Formula  Symmetry  Theory  ΔE_g (G₀W₀ − HSE06) [eV]
RbCu2I3  #63  derived from G0W0 from HSE06  0.36